Calculated properties

r2SCAN+rVV10 with HSE06 band edges run on Pa-3 PdSb2(100) on F-43m BN(110) (remark: this method failed a lab check: a barrier's change between two metals on one substrate) finished: ΦBn = 2.93 eV, ΦBp = 2.86 eV
r2SCAN+rVV10 with HSE06 band edges run on CuAu(101) on SrMoO4(001) (scheelite structure) finished: ΦBn = 1.42 eV
r2SCAN+rVV10 with HSE06 band edges run on NiAl(110)/rhombohedral perovskite-type LaAlO₃(11−20) interface finished: ΦBn = 1.45 eV
r2SCAN with HSE06 band edges run on CdSe(10-10) covered by Pd₂Si (remark: this method failed a lab check: a barrier's change between two contacts on one III–V crystal; this method failed a lab check: a barrier's change between two nitrides or other such compounds on Si or Ge) finished: ΦBn = 0.247 eV, ΦBp = 1.17 eV
r2SCAN+rVV10 with HSE06 band edges run on monoclinic CuAl(001) on an InSe(0001) [P-6m2] substrate (remark: this method failed a lab check: a barrier's change between two metals on one substrate) finished: ΦBn = -0.195 eV, ΦBp = 1.30 eV
r2SCAN+rVV10 with HSE06 band edges run on P-3m1 TiSe2(0001) on Fm-3m CaF2(111) (remark: this method failed a lab check: a barrier's change between two metals on one substrate) finished: ΦBn = 5.26 eV, ΦBp = 4.24 eV
r2SCAN+rVV10 with HSE06 band edges run on rhombohedral HgIn(11-20) on an orthorhombic KO(010) substrate (remark: this method failed a lab check: a barrier's change between two metals on one substrate) finished: ΦBn = 2.32 eV, ΦBp = 1.92 eV
r2SCAN+rVV10 with HSE06 band edges run on cubic TaC(100) on a tetragonal BaO₂(001) substrate (remark: this method failed a lab check: a barrier's change between two metals on one substrate) finished: ΦBn = 1.35 eV, ΦBp = 2.51 eV